DFT results

At the r²SCAN level, Ni9Mn2Hf (No. 123) (-1.5% uniaxial strain parallel to [100]) shows a lattice parameter c of 10.82 Å, a calculated density of 9.704 g/cc, a mean nearest-neighbour (NN) spacing of 2.501 Å, a min. Hf–1NN distance of 2.542 Å, a first-shell Hf bond distance (max.) of 2.630 Å and a strain averaged over the two transverse directions of 0.554 %.
According to r²SCAN, TiMoNiCo5 (Pmm2) (remark: doubtful) has an electronic density of states near the Fermi level (within about 0.2 eV) of 0.849 states/eV per atom, a spin polarization near the Fermi level of -39.86 % and a largest local magnetic moment (spin contribution) of 1.589 Bohr magnetons.
According to rVV10, C2F6Br5SeTa (No. 36) (remark: without LO-TO splitting) has a highest Γ-point phonon frequency of 1124 1/cm.
According to r2SCAN+SOC, La6As3PSe2 (No. 12) has a mean atomic volume of 29.0 Å^3/atom.
At the PBEsol level, CaGaSn (P63/mmc) (at 2 GPa) shows a mean atomic volume of 23.8 Å^3/atom.
At the PBEsol level, Zn2Ni2NbTi (No. 164) shows a mean atomic volume of 13.2 Å^3/atom.
At the r2SCAN+SOC level, manganese disulphide (MnS2) (No. 186) (↑↓↑↓ spin order) shows a largest local magnetic moment (spin contribution) of 3.097 Bohr magnetons, a magnitude of the largest atomic orbital magnetic moment of 0.001 Bohr magnetons and a ΔE vs. the calculation with initially parallel spins of 2.435 meV per Mn atom. In the lab, MnS2 (Pa-3) shows an ordered moment of 5 μB (for Mn, 4.2 K).
According to r²SCAN, NaRuBi2O6 (R3) (remark: doubtful: it includes the strain energy of another functional's geometry) has an E_f of -1.31 eV/atom.
At the r2SCAN+rVV10 level, FeMn2Ba3O9 (No. 156) (remark: doubtful: the smearing may have much effect on the result) shows a magnetic moment of 0.26 μB/atom.
According to mBEEF, TiNb4TaC3 (No. 8) (remark: doubtful: it includes the strain energy of another functional's geometry) has an E_f of -0.58 eV/atom.
At the r2SCAN+D3(BJ) level, C10Cl4N4S4 (No. 14) shows an E_f of 0.07 eV/atom.
According to MACE-MPA-0 (machine-learned potential), metallic silver (Ag) ((111) in-plane biaxial strain of +0.75%) has a total energy per atom referenced to zero strain of 0.889 meV atom⁻¹ and a mean biaxial stress (tension positive) of 1.030 GPa.
According to HSE06+D3, carbon diselenide (CSe2) (No. 205) (P = 1 GPa) has a mean atomic volume of 29.0 Å^3/atom.
At the PBEsol level, Cu3Cr (No. 221) (remark: not the ground state) shows a mean atomic volume of 12.2 Å^3/atom.
According to PET-OMat-S (machine-learned potential), In3Au2Ni6Pd (No. 156) (remark: without LO-TO splitting) has a highest Γ-point phonon frequency of 254 1/cm.
At the evGW0@PBEsol level, PbN3Cl (P21/m) shows a calculated energy gap of 4.25 eV.
According to PBEsol, Al4Pd2CaSrSi2 (No. 5) ((100) in-plane biaxial strain of +2.4%) has a mean atomic volume of 19.2 Å^3/atom.
At the r²SCAN level, Al6In2P5As3 (No. 156) shows an a of 3.985 Å, a lattice parameter c of 26.29 Å, a calculated density of 3.541 g/cc and a mean nearest-neighbour (NN) spacing of 2.415 Å.
According to PBEsol, Hf3Rh2PdAl3 (P-62m) has an E_f of -0.83 eV/atom.
At the r²SCAN level, RuHf3C2N2 (No. 166) (in the Hf3TaC2N2 lattice) (remark: doubtful: the average over energy may be far from the value at the Fermi level itself, and can even change the other way) shows an electronic density of states near the Fermi level (within about 0.2 eV) of 0.367 states/eV per atom.
According to PET-OMAD-S (machine-learned potential), Mg3RuPd2Pb3 (P-62m) has a polycrystalline shear modulus in the Voigt-Reuss-Hill approximation of 29.35 GPa, a VRH Young's modulus of 79.03 GPa, a C11 of 133.8 GPa, a C12 of 85.23 GPa, a C13 of 62.03 GPa and a C33 of 101.6 GPa.
According to PBEsol, Li3Ag2Au4 (No. 12) has a mean atomic volume of 15.8 Å^3/atom.
According to SevenNet-l3i5 (machine-learned potential), Au2In (P63/mmc) (remark: without LO-TO splitting) has a highest Γ-point phonon frequency of 134 1/cm.
According to AM05, HfCrCN (No. 14) has a magnetic moment of 0.61 μB/atom.